First-principles data

PBEsol on r2SCAN+rVV10 geometries gives CaTiO<sub>3</sub> (perovskite, 8 f.u. cell, 1 Ce in place of Ti) (zero-stress geometry, space group P1, pseudocubic axes labelled so that a ≤ b ≤ c) (remark: not checked against measurements) an average a-axis dynamical effective charge of calcium of 2.46 e, an avg. Ca Born effective charge (BEC, bb component) of 2.43 e, a mean Z*<sub>cc</sub>(Ca) of 2.47 e, an average a-axis dynamical effective charge of titanium of 6.31 e, an avg. Ti Born effective charge (BEC, bb component) of 6.27 e and a mean Z*<sub>cc</sub>(Ti) of 6.12 e.
PBEsol on r2SCAN+rVV10 geometries predicts that Ruddlesden-Popper-type Ca<sub>4</sub>Zr<sub>3</sub>O<sub>10</sub> ((001) epilayer, biaxial strain -2%, SG P21/c, ideal R-P axes, a ≤ b) (remark: not checked against measurements; the Ruddlesden-Popper cell can't hold tilts that may lower it) has an average a-axis dynamical effective charge of calcium of 2.37 e, an avg. Ca Born effective charge (BEC, bb component) of 2.37 e, a mean Z*<sub>cc</sub>(Ca) of 2.50 e, an average a-axis dynamical effective charge of zirconium of 5.83 e, an avg. Zr Born effective charge (BEC, bb component) of 5.83 e and a mean Z*<sub>cc</sub>(Zr) of 5.30 e.